First-principles data

Calculations on diffusion of the Si self-interstitial along the (114)[1-10] symmetric tilt grain boundary in C11b WSi2 with PBEsol (remark: not checked against measurements) yield a defect formation energy at the boundary minus that of the same defect in bulk WSi$_{2}$ of -3.67 eV.